DFT results

Formula, System, Theory, Shortest bond from adsorbate O to surface Ti [Å]
EtOH adsorbed on bare TiN(100), "molecular adsorbate, areal density 0.86 nm⁻²", vdW-DF2, 2.34